Simulation summary

When an As_{P} center in SrGaP [Pnma] (1-in-8 replacement) is calculated with r2SCAN-L (remark: doubtful: it includes the strain energy of another functional's geometry), the substitution energy E_sub is 0.0 eV.

We ran DFT (PBEsol) on Ti substituting for Sc (site 3 of 4) in YSc7N8 [Pmmm] (1 in 14) and found that its substitution energy E_sub is 0.3 eV.

When a Co_{Al} center in RbAlC2O6 [R-3] (1-in-4 replacement) is calculated with HSE06 hybrid DFT (remark: doubtful: it includes the strain energy of another functional's geometry), the substitution energy E_sub is 5.0 eV.

When a Ba_{Ca} center in CaIrFeGe2 [I-4m2] (1-in-5 replacement) is calculated with r2SCAN+rVV10 (remark: doubtful: it includes the strain energy of another functional's geometry), the substitution energy E_sub is 0.9 eV.